Computed values

formula & space group & functional & remark & formation energy [eV per atom] \\
\hline
MgSnB$_4$ & No. 191 & HSE06 & doubtful: it includes the strain energy of another functional's geometry & 0.30 \\